Simulation summary

harmonic transition-state theory on RPBE//rev-vdW-DF2 run on Mo(C2H5)F5* dissociation into MoF5* and C2H5* on Mo(110) (remark: only an estimate, as no saddle converged; a reactant or product has no intact minimum) finished: log10 of the backward rate constant in s⁻¹ (300 °C, per site at unit coverages) = -0.9
harmonic transition-state theory on rev-vdW-DF2 run on reaction HBr* + O* → OH* + Br* on Si-terminated hexagonal MoSi2(10-11) (remark: this method missed its lab check on barriers; the surface itself rearranges) finished: log10 of the backward rate constant in s⁻¹ (300 °C, per site at unit coverages) = 1.9
harmonic transition-state theory on rev-vdW-DF2 run on Mo(NH2)Cl* dissociation to Mo(NH)Cl* and H* on the Mo/N termination of β-Mo2N(001) (remark: this method missed its lab check on barriers) finished: log10 of the backward rate constant in s⁻¹ (300 °C, per site at unit coverages) = 1.7
harmonic transition-state theory on r2SCAN+rVV10//rev-vdW-DF2 run on reaction O2* → 2 O* on Ru(0001) precovered with 2.9 tmm per nm², 1.02 nm² cell, tmm: trimethylenemethane (remark: the same calculation in rev-vdW-DF2 missed its lab check on clean surfaces' barriers; no saddle, as the path falls straight to the products) finished: log10 of the backward rate constant in s⁻¹ (300 °C, per site at unit coverages) = -19.3
harmonic transition-state theory on optB88-vdW//rev-vdW-DF2 run on reaction TiCpCl3* + SiH3* → TiCpCl2* + SiH3Cl* on Si-terminated C54-TiSi2(111) (remark: the same calculation in rev-vdW-DF2 missed its lab check on barriers; a pose with a barely broken bond is lower; only an estimate, as no saddle converged) finished: log10 of the backward rate constant in s⁻¹ (300 °C, per site at unit coverages) = 6.9
harmonic transition-state theory on RPBE//rev-vdW-DF2 run on surface reaction SiH3OC(CH3)(CHC(CH3)(O))(ads) → acac(ads) + SiH3(ads) on NiSi2(111) with Si termination, acac: acetylacetonate finished: log10 of the backward rate constant in s⁻¹ (300 °C, per site at unit coverages) = 2.5, log10 of the reaction probability per collision from the gas (300 °C) = -9.3
harmonic transition-state theory on r2SCAN+rVV10//rev-vdW-DF2 run on NbI2* → NbI* + I* on the Si-terminated NbSi2(10-12) surface (remark: the same calculation in rev-vdW-DF2 missed its lab check on barriers) finished: log10 of the backward rate constant in s⁻¹ (300 °C, per site at unit coverages) = 9.7
harmonic transition-state theory on r2SCAN+rVV10//rev-vdW-DF2 run on Ti(CH3)2Cl2* + H* → Ti(CH3)Cl2* + CH4* on Al-terminated Al3Ti(110) (remark: the same calculation in rev-vdW-DF2 missed its lab check on barriers; may include the slab's own magnetism) finished: log10 of the backward rate constant in s⁻¹ (300 °C, per site at unit coverages) = -0.5